wet-etch step in which HCl in water breaks the Ga-N bond of the GaN cluster model GaF2(H2O)-NHGa(OH)2(H2O), 3 further explicit waters, etchant at 1 mol/L, its parts already together, a path on which the metal first binds the new group by LC-ωPBE-D3(BJ)/SMD//B3LYP-D4 (remark: this method missed its lab check; includes the metal's uptake of water; the metal may hold too few waters; forms with a further bridge, which can be much lower, were left out) => reactant-complex free energy at 25 °C, referenced to the free reactants -27.9 kJ/mol, G_rel of the 1st TS (forming Ga–Cl bond, 25 °C, zero at separated reactants) -7.7 kJ/mol, ΔG(separated reactants → intermediate) at 25 °C, with the bond still intact and a new ligand other than water on the metal -38.0 kJ/mol, free energy of the second transition state (Ga–N bond breaking and hydrogen transfer) with respect to the isolated reactants at 25 °C 31.1 kJ/mol, free energy of the product complex with respect to the isolated reactants at 25 °C -55.8 kJ/mol
the aqueous cleavage of the In-P bond of In(OH)2(H2O)-PH2 (a cluster model of InP) by HF, 2 further explicit waters, etchant at 1 mol/L, a path on which the metal first binds the new group by DLPNO-CCSD(T)/CBS//B3LYP-D4 plus ωB97M-V/SMD solvation (remark: this method missed its lab check; includes the metal's uptake of water; the metal may hold too few waters) => reactant-complex free energy at 25 °C, referenced to the free reactants -4.7 kJ/mol, G(TS1) − G(separated reactants) for H transfer at 25 °C 74.1 kJ/mol, relative Gibbs free energy of INT1 vs. separated reactants (bond intact, no new non-water group on the metal, 25 °C) 29.6 kJ/mol, ΔG of TS2 relative to the separated reactants (In–F formation and In–O cleavage, 25 °C) 53.1 kJ/mol, ΔG(separated reactants → Int2) at 25 °C, with the bond still intact and a new ligand other than water on the metal 12.6 kJ/mol, Gibbs free energy of TS3 (In-P bond cleavage) relative to the separated reactants at 25 °C 14.7 kJ/mol
wet-etch reaction in which liquid water breaks the Si-Si bond of silicon modeled as a SiH(SiH3)2-SiH3 cluster, 6 further explicit waters, in pure water, associative path by ωB97M-V/SMD//B3LYP-D4 (remark: this method missed its lab check) => reactant-complex free energy at 25 °C, referenced to the free reactants 20.8 kJ/mol, Gibbs free energy of the intermediate (adduct) relative to the separated reactants at 25 °C 109.7 kJ/mol, G_TS2 − ΣG(isolated reactants) at 25 °C (cleavage of the Si–Si bond and transfer of H) 140.2 kJ/mol, free energy of the product complex with respect to the isolated reactants at 25 °C -29.4 kJ/mol
the aqueous cleavage of the Si-Si bond of Si(SiH3)(OH)2-SiH3 (a cluster model of silicon) by HF, 6 further explicit waters, etchant at 1 mol/L, associative path by LC-ωPBE-D3(BJ)/SMD//B3LYP-D4 (remark: this method missed its lab check) => reactant-complex free energy at 25 °C, referenced to the free reactants 18.9 kJ/mol, G_rel of the 1st TS (forming Si–F bond, 25 °C, zero at separated reactants) 58.2 kJ/mol, free energy of intermediate 1 (adduct) at 25 °C with respect to the separated reactants 45.2 kJ/mol, free energy of intermediate 2, with the bond cleaved and a new group on the centre, relative to the isolated reactants at 25 °C 66.8 kJ/mol, free energy of the product complex with respect to the isolated reactants at 25 °C -96.7 kJ/mol
the aqueous cleavage of the Si-O bond of Si(OH)F2-OSi(OH)3 (a cluster model of SiO2) by HF with HCl, 3 further explicit waters, etchant at 1 mol/L, its parts already together, associative path by ωB97M-V/SMD//B3LYP-D4 (remark: this method missed its lab check) => reactant-complex free energy at 25 °C, referenced to the free reactants 17.9 kJ/mol, G_rel of the 1st TS (forming Si–F bond, 25 °C, zero at separated reactants) 36.4 kJ/mol, free energy of intermediate 1 (adduct) at 25 °C with respect to the separated reactants 15.2 kJ/mol, free energy of the hydrogen-transfer transition state TS2 with respect to the isolated reactants at 25 °C 22.7 kJ/mol, G(INT2, adduct) − G(separated reactants) at 25 °C 22.7 kJ/mol, Gibbs free energy of TS3 (Si-O bond cleavage) relative to the separated reactants at 25 °C 27.7 kJ/mol
Ge–N bond cleavage in GeF3-NHGe(OH)3 (a cluster model of an oxidized germanium nitride surface) by OH⁻ in aqueous solution, 3 further explicit waters, etchant at 1 mol/L, associative path by PBE0-D3(BJ)/SMD//B3LYP-D4 (remark: this method missed its lab check) => reactant-complex free energy at 25 °C, referenced to the free reactants -11.1 kJ/mol, free energy of intermediate 1 (adduct) at 25 °C with respect to the separated reactants -39.4 kJ/mol, G(INT2, adduct) − G(separated reactants) at 25 °C -101.2 kJ/mol, free energy of adduct intermediate IM3 with respect to the isolated reactants at 25 °C -73.5 kJ/mol, ΔG(TS4) vs. separated reactants (2 H transfers, 25 °C) -63.8 kJ/mol, ΔG_IM4 relative to the sum of the isolated reactants (adduct, T = 25 °C) -119.4 kJ/mol
wet-etch step in which H3PO4 in water breaks the Si-O bond of the SiO2 cluster model Si(OH)3-OSiH3, 6 further explicit waters, etchant at 1 mol/L, associative path by ωB97M-V/SMD//B3LYP-D4 (remark: this method missed its lab check) => reactant-complex free energy at 25 °C, referenced to the free reactants 19.0 kJ/mol, G_rel of the 1st TS (forming Si–O bond, 25 °C, zero at separated reactants) 59.0 kJ/mol, free energy of intermediate 1 (adduct) at 25 °C with respect to the separated reactants 54.4 kJ/mol, Gibbs free energy of TS3 (Si-O bond cleavage) relative to the separated reactants at 25 °C 65.3 kJ/mol, free energy of the product complex with respect to the isolated reactants at 25 °C 35.2 kJ/mol
the aqueous cleavage of the Si-N bond of Si(OH)2F-NHSiH3 (a cluster model of silicon nitride) by HF with H3O⁺, 3 further explicit waters, etchant at 1 mol/L, its parts already together, associative path by PBE0-D3(BJ)/SMD//B3LYP-D4 (remark: this method missed its lab check) => reactant-complex free energy at 25 °C, referenced to the free reactants 22.8 kJ/mol
aqueous cleavage of the Si-C bond of SiF3-CH2F (a cluster model of a low-k film, as made or after a plasma) by HF, 3 further explicit waters, etchant at 1 mol/L, associative path by DLPNO-CCSD(T)/CBS//B3LYP-D4 plus ωB97M-V/SMD solvation (remark: this method missed its lab check) => reactant-complex free energy at 25 °C, referenced to the free reactants 28.4 kJ/mol, Gibbs energy of the first transition state relative to the separated reactants (Si-F forms, Si-O forms and H transfer, 25 °C) 69.3 kJ/mol, Gibbs free energy of the intermediate (adduct) relative to the separated reactants at 25 °C 30.8 kJ/mol, free energy of the second transition state (Si–C bond breaking and hydrogen transfer) relative to the isolated reactants at 25 °C 134.7 kJ/mol, free energy of the product complex with respect to the isolated reactants at 25 °C -105.6 kJ/mol
Ge–Ge bond rupture on H₂O attack in aqueous medium (germanium represented by the cluster Ge(OH)2F–GeH3), 3 further explicit waters, in pure water, associative path by LC-ωPBE-D3(BJ)/SMD//B3LYP-D4 (remark: this method missed its lab check) => reactant-complex free energy at 25 °C, referenced to the free reactants 17.9 kJ/mol, free energy of TS1 with respect to the isolated reactants at 25 °C (Ge–O formation with 2 H transfers) 61.7 kJ/mol, free energy of intermediate 1 (adduct) at 25 °C with respect to the separated reactants 58.1 kJ/mol, ΔG(TS2, Ge–Ge cleavage) vs. separated reactants at 25 °C 175.2 kJ/mol, free energy of intermediate 2, with the bond cleaved and a new group on the centre, relative to the isolated reactants at 25 °C 169.0 kJ/mol
H3PO4-mediated water attack that cleaves the Si–O bond of Si(CH3)2F-OSiH3 (a molecular model of a low-κ organosilicate) in aqueous solution, 3 further explicit waters, etchant at 1 mol/L, associative path by PBE0-D3(BJ)/SMD//B3LYP-D4 (remark: this method missed its lab check) => reactant-complex free energy at 25 °C, referenced to the free reactants 25.5 kJ/mol, G_rel of the 1st TS (forming Si–O bond, 25 °C, zero at separated reactants) 69.1 kJ/mol, Gibbs free energy of the intermediate (adduct) relative to the separated reactants at 25 °C 65.3 kJ/mol, ΔG‡ of TS2 (Si–O scission with 2 H transfers, 25 °C) measured from the separated reactants 86.0 kJ/mol, free energy of the product complex with respect to the isolated reactants at 25 °C 31.0 kJ/mol
the aqueous cleavage of the Si-O bond of Si(OH)3-OSi(CH3)3 (a cluster model of a silylated oxide or low-k film) by OH⁻, 3 further explicit waters, etchant at 1 mol/L, associative path by ωB97M-V/SMD//B3LYP-D4 (remark: this method missed its lab check) => reactant-complex free energy at 25 °C, referenced to the free reactants -8.9 kJ/mol, G_rel of the 1st TS (forming Si–O bond, 25 °C, zero at separated reactants) 40.9 kJ/mol, Gibbs free energy of the intermediate (adduct) relative to the separated reactants at 25 °C 24.1 kJ/mol, relative free energy of TS2 at 25 °C (Si-O cleavage, separated reactants taken as zero) 39.1 kJ/mol, free energy of the product complex with respect to the isolated reactants at 25 °C 6.2 kJ/mol